According to r2SCAN+U shifted to the HSE06 gap, Zn<sub>2</sub>VO<sub>4</sub> (P4<sub>1</sub>22) has an onset of direct absorption at 1 per μm of 2.82 eV, a theoretical onset above band gap of 0.07 eV, an onset of direct absorption at 10 per μm of 4.00 eV, a direct absorption at 589 nm of 0.00 per μm and an efficiency of an ideal solar cell 0.5 μm thick by direct absorption of 5.3 %.
According to r2SCAN shifted to the HSE06 gap, Rb2Li3AlO4 (Ibam) has an onset of direct absorption at 1 per μm of 6.26 eV, a theoretical onset above band gap of 0.53 eV, an onset of direct absorption at 10 per μm of 6.92 eV, a direct absorption at 589 nm of 0.00 per μm and an efficiency of an ideal solar cell 0.5 μm thick by direct absorption of 0.0 %.
According to r2SCAN+rVV10 shifted to the HSE06 gap, Tl2TeBr2Cl4 (I4/m) has an onset of direct absorption at 1 per μm of 3.23 eV, a theoretical onset above band gap of 0.33 eV, an onset of direct absorption at 10 per μm of 3.28 eV, a direct absorption at 589 nm of 0.00 per μm and an efficiency of an ideal solar cell 0.5 μm thick by direct absorption of 2.4 %.
At the r2SCAN shifted to the HSE06 gap level, La<sub>2</sub>MgSnO<sub>6</sub> (P2<sub>1</sub>/c) shows an onset of direct absorption at 1 per μm of 6.04 eV, a theoretical onset above band gap of 0.26 eV, an onset of direct absorption at 10 per μm of 6.34 eV, a direct absorption at 589 nm of 0.00 per μm and an efficiency of an ideal solar cell 0.5 μm thick by direct absorption of 0.0 %.
According to r2SCAN shifted to the HSE06 gap, LiTlMoO4 (Cm) has an onset of direct absorption at 1 per μm of 5.07 eV, a theoretical onset above band gap of 0.36 eV, an onset of direct absorption at 10 per μm of 5.16 eV, a direct absorption at 589 nm of 0.00 per μm and an efficiency of an ideal solar cell 0.5 μm thick by direct absorption of 0.0 %.
According to r2SCAN+rVV10 shifted to the HSE06 gap, BaCaMgCl6 (P-31c) has an onset of direct absorption at 1 per μm of 7.07 eV, a theoretical onset above band gap of 0.13 eV, an onset of direct absorption at 10 per μm of 7.45 eV, a direct absorption at 589 nm of 0.00 per μm and an efficiency of an ideal solar cell 0.5 μm thick by direct absorption of 0.0 %.
According to r2SCAN+U shifted to the HSE06 gap, CsGdMnO<sub>3</sub> (Cmcm) has an onset of direct absorption at 1 per μm of 3.68 eV, a theoretical onset above band gap of 0.65 eV, an onset of direct absorption at 10 per μm of 4.65 eV, a direct absorption at 589 nm of 0.00 per μm and an efficiency of an ideal solar cell 0.5 μm thick by direct absorption of 0.6 %.
According to r2SCAN shifted to the HSE06 gap, Rb<sub>3</sub>Ag(SeO<sub>4</sub>)<sub>2</sub> (P-3m1) has an onset of direct absorption at 1 per μm of 4.82 eV, a theoretical onset above band gap of 0.57 eV, an onset of direct absorption at 10 per μm of 5.92 eV, a direct absorption at 589 nm of 0.00 per μm and an efficiency of an ideal solar cell 0.5 μm thick by direct absorption of 0.0 %.
At the r2SCAN shifted to the HSE06 gap level, BaTi<sub>2</sub>F<sub>10</sub> (C2/c) shows an onset of direct absorption at 1 per μm of 6.30 eV, a theoretical onset above band gap of 0.09 eV, an onset of direct absorption at 10 per μm of 6.62 eV, a direct absorption at 589 nm of 0.00 per μm and an efficiency of an ideal solar cell 0.5 μm thick by direct absorption of 0.0 %.
According to r2SCAN+rVV10 shifted to the HSE06 gap, C13H17BO3 (P-1) has an onset of direct absorption at 1 per μm of 4.23 eV, a theoretical onset above band gap of 0.02 eV, an onset of direct absorption at 10 per μm of 4.83 eV, a direct absorption at 589 nm of 0.00 per μm and an efficiency of an ideal solar cell 0.5 μm thick by direct absorption of 0.0 %.
At the r2SCAN shifted to the HSE06 gap level, CaZn<sub>3</sub>(CO<sub>3</sub>)<sub>4</sub> (R32) shows an onset of direct absorption at 1 per μm of 6.78 eV, a theoretical onset above band gap of 0.77 eV, an onset of direct absorption at 10 per μm of 7.28 eV, a direct absorption at 589 nm of 0.00 per μm and an efficiency of an ideal solar cell 0.5 μm thick by direct absorption of 0.0 %.
According to r2SCAN shifted to the HSE06 gap+SOC, Cs<sub>3</sub>Pb<sub>2</sub>CdCl<sub>9</sub> (P-3m1) has an onset of direct absorption at 1 per μm of 3.29 eV, a theoretical onset above band gap of 0.21 eV, an onset of direct absorption at 10 per μm of 3.43 eV, a direct absorption at 589 nm of 0.00 per μm and an efficiency of an ideal solar cell 0.5 μm thick by direct absorption of 2.2 %.
According to r2SCAN+U shifted to the HSE06 gap, BaFeF<sub>5</sub> (C2/c) has an onset of direct absorption at 1 per μm of 4.99 eV, a theoretical onset above band gap of 0.06 eV, an onset of direct absorption at 10 per μm of 5.96 eV, a direct absorption at 589 nm of 0.00 per μm and an efficiency of an ideal solar cell 0.5 μm thick by direct absorption of 0.0 %.
According to r2SCAN+rVV10 shifted to the HSE06 gap, RbSnBr<sub>2</sub>F (P2<sub>1</sub>/m) has an onset of direct absorption at 1 per μm of 3.64 eV, a theoretical onset above band gap of 0.04 eV, an onset of direct absorption at 10 per μm of 4.24 eV, a direct absorption at 589 nm of 0.00 per μm and an efficiency of an ideal solar cell 0.5 μm thick by direct absorption of 0.7 %.
At the r2SCAN+rVV10 shifted to the HSE06 gap level, C<sub>11</sub>H<sub>23</sub>FeN<sub>2</sub>SSi<sub>2</sub> (P-1) shows an onset of direct absorption at 1 per μm of 3.25 eV, a theoretical onset above band gap of 0.03 eV, an onset of direct absorption at 10 per μm of 3.82 eV, a direct absorption at 589 nm of 0.00 per μm and an efficiency of an ideal solar cell 0.5 μm thick by direct absorption of 2.0 %.
At the r2SCAN+rVV10 shifted to the HSE06 gap level, SnF2 (P-3m1) shows an onset of direct absorption at 1 per μm of 4.49 eV, a theoretical onset above band gap of 0.47 eV, an onset of direct absorption at 10 per μm of 4.51 eV, a direct absorption at 589 nm of 0.00 per μm and an efficiency of an ideal solar cell 0.5 μm thick by direct absorption of 0.0 %.